crystal, symmetry, system, functional, remark, result
Ba-Ir-In compound Ba3IrIn, "P2_1/c, No. 14", -, r²SCAN, -, In 5p orbital occupancy per atom 3.2; In 5p-band center vs. EF (occupied states) -1.10 eV
ordered Mg0.5Hg0.5Se, "P2_1/m, No. 11", -, r2SCAN+rVV10 shifted to the HSE06 gap, -, static refractive index n(0) 2.80; ion-clamped dielectric constant 7.81; real refractive index (589 nm) 3.21; Δn(λ → ∞) 0.834; birefringence value (Δn) at λ = 589 nm 1.352; photon energy at which the direct absorption coefficient reaches 1 μm⁻¹ 1.42 eV
Mg-Zr-Rh compound Mg3ZrRh4, "P4/mmm, No. 123", -, r²SCAN, -, DOS at the Fermi level 0.36 per eV per atom
FeTa2S5 (iron tantalum sulfide), "Cmcm, No. 63", -, r2SCAN+rVV10, -, iron 3d density of states at the Fermi energy per eV per iron atom 0.28; tantalum 5d density of states at the Fermi energy per eV per tantalum atom 0.13; sulfur 3p density of states at the Fermi energy per eV per sulfur atom 0.039
LaPdIn, Pnma, -, r²SCAN, -, reflectance at 450 nm 49 %; reflectance at 550 nm 53 %; reflectance at 633 nm 54 %; reflectance at 650 nm 55 %
Pt2NiGe (platinum nickel germanide), "I4/mcm, No. 140", -, r²SCAN, -, product of resistivity and electron mean free path along the least favourable axis 86.2 ×10⁻¹⁶ Ω m²
GdCu2Zn3, P6/mmm, -, r²SCAN, -, Gd 5d orbital occupancy per atom 2.8; Gd 5d-band center vs. EF (occupied states) -2.17 eV; Gd 4f orbital occupancy per atom 7.0; Gd 4f-band center vs. EF (occupied states) -5.32 eV; Cu 3d orbital occupancy per atom 9.8; Cu 3d-band center vs. EF (occupied states) -3.26 eV
RbNa2B6O10Br, "Pnma, No. 62", -, r²SCAN, -, distance to the convex hull 0.0 meV/atom; cohesive energy 5.99 eV/atom; ρ 2.81 g/cm³
La-Co-Ir-In compound La6CoIrIn2, "I4/mmm, No. 139", 193Ir nuclear gamma resonance (NGR) spectrum, r²SCAN, -, isomer shift at Ir nuclei with respect to a metallic Ir absorber 3.71 mm/s
Li2SrPH, "Cmcm, No. 63", -, r²SCAN, -, CBM effective mass 0.88 m₀
CaCl2·6H2O, "P321, No. 150", -, r2SCAN+rVV10, -, elastic stiffness constant C11 50.8 GPa; elastic stiffness constant C12 30.4 GPa; elastic stiffness constant C13 14.9 GPa; elastic stiffness constant C33 38.2 GPa; elastic stiffness constant C44 14.5 GPa; elastic stiffness constant C14 -0.9 GPa
YCuS2, R-3m, -, r2SCAN+rVV10 shifted to the HSE06 gap, -, static refractive index n(0) 2.23; ion-clamped dielectric constant 4.95; real refractive index (589 nm) 2.34; Δn(λ → ∞) 0.152; birefringence value (Δn) at λ = 589 nm 0.170; reciprocal dispersive power 14
Zr-Ta compound ZrTa2, "P6_3/mmc, No. 194", -, r²SCAN, -, reflectance at 450 nm 61 %; reflectance at 550 nm 59 %; reflectance at 633 nm 59 %; reflectance at 650 nm 59 %
Ti3O3N2, "Cm, No. 8", -, r²SCAN, -, electron effective mass along the b axis 0.46 m₀; effective electron mass at 11° to the ab-plane normal 1.7 m₀; electron effective mass along a direction 11° from [100] 7.1 m₀
C14H11DyN2O11, P-1, -, r2SCAN+rVV10 shifted to the HSE06 gap, -, static refractive index n(0) 1.80; ion-clamped dielectric constant 3.23; real refractive index (589 nm) 1.85; Δn(λ → ∞) 0.410; birefringence value (Δn) at λ = 589 nm 0.469; reciprocal dispersive power 18
Sc-Zr-Bi compound ScZrBi, "P4/nmm, No. 129", -, r²SCAN, -, theoretical band gap in the presence of spin-orbit coupling 0.00 eV
FePd2Au, P4/mmm, -, r²SCAN, "metallic, and in good metals electrons carry most of the heat", Pugh's ratio B/G 3.65; speed of sound (longitudinal) 4.25 km s⁻¹; transverse sound velocity 1.90 km s⁻¹; vm 2.15 km s⁻¹; ΘD 259 K; κ_min 0.73 W/(m K)
LaRh6Sb4 (lanthanum rhodium antimonide), "P-6m2, No. 187", -, r²SCAN, -, ΔEf -0.66 eV/atom
CoPd, P4/mmm, -, r²SCAN, -, interband imaginary permittivity ε″ at 3 eV 12; interband imaginary permittivity ε″ at 5 eV 5.5
pyrochlore Hg2Ru2O7, -, -, r²SCAN, -, "first-order pressure coefficient of the electronic gap -2.4 meV/GPa; theoretical slope of Eg versus the natural logarithm of volume 0.43 eV; theoretical volume deformation potential of the minimum direct band gap 0.43 eV; relative change in magnetic moment per unit volumetric strain, (dM/M)/(dV/V) 0.38; bulk modulus B 182 GPa"
Ti-W-Cr compound TiW4Cr, "C2/m, No. 12", -, r²SCAN, -, Ti 3d orbital occupancy per atom 2.9; Ti 3d-band center vs. EF (occupied states) -1.81 eV; W 5d orbital occupancy per atom 5.0; W 5d-band center vs. EF (occupied states) -2.60 eV; Cr 3d orbital occupancy per atom 5.2; Cr 3d-band center vs. EF (occupied states) -1.67 eV
C9H11O3N, "P1, No. 1", -, r2SCAN+rVV10, -, mh* (3° from b) 5.2 m₀; m* of holes at 15° from the normal to (001) 43 m₀
Ba-Mg-Zn compound Ba2Mg2Zn, "C2/c, No. 15", -, r²SCAN, -, site-projected magnetic moment of Ba 0.04 μ_B
Y5Sb2Te2, "Cmce, No. 64", -, r2SCAN+rVV10, -, magnetisation μ0M 0.039 T; DOS spin polarization at EF -37 %
La2PbSe (lanthanum lead selenide), "I4_1/amd, No. 141", -, r2SCAN+rVV10, -, main component Vzz of the EFG tensor at Se -0.45 ×10²¹ V/m²; Se-site field-gradient asymmetry parameter 0.00
Na3LiU2Te6, C2/m, -, r2SCAN+rVV10, -, average Bader volume per Na atom 10.1 Å^3; average Bader volume per Li atom 4.5 Å^3; average Bader volume per U atom 22.7 Å^3; average Bader volume per Te atom 48.7 Å^3
C18H38Cl4CrO4Zn2, "P-1, No. 2", -, r2SCAN+rVV10, -, depth of the other spin channel's band edge below the valence band maximum 2.29 eV; fully spin-polarised energy range at the bottom of the conduction band 1.46 eV
Zn-In-Sn compound ZnIn2Sn, "P4/mmm, No. 123", -, r²SCAN, -, Zn 3d orbital occupancy per atom 10; Zn 3d-band center vs. EF (occupied states) -7.38 eV; In 5s orbital occupancy per atom 1.3; In 5s-band center vs. EF (occupied states) -4.86 eV; In 5p orbital occupancy per atom 2.0; In 5p-band center vs. EF (occupied states) -3.95 eV
C8H18Br4Si2, "P-1, No. 2", -, r2SCAN+rVV10, -, conduction-band density-of-states effective mass 2.7 m₀; effective density of states at the conduction band edge at room temperature 1.1e+20 cm^-3; energy of the next conduction band above the lowest one 0.39 eV; hole effective mass mh* 2.8 m₀; hole DOS mass mdh 5.3 m₀; effective DOS Nv (T = 300 K) 3.1e+20 cm^-3
Mg-Zr-Pd compound MgZr2Pd3, "P-3m1, No. 164", -, r²SCAN, -, main component Vzz of the EFG tensor at Mg -0.18 ×10²¹ V/m²; Mg-site field-gradient asymmetry parameter 0.00; magnitude of the Mg quadrupole coupling constant 0.871 MHz; highest ν_NQR(Mg) 0.261 MHz
Cu2GaSe2S, "Cc, No. 9", -, r²SCAN, -, Se 4p-band center vs. EF (occupied states) -3.38 eV; S 3p orbital occupancy per atom 4.8; S 3p-band center vs. EF (occupied states) -3.83 eV
Sc3MgN (scandium magnesium nitride), "Cm, No. 8", -, r²SCAN, -, scandium 3d density of states at the Fermi energy per eV per scandium atom 0.93; nitrogen 2p density of states at the Fermi energy per eV per nitrogen atom 0.047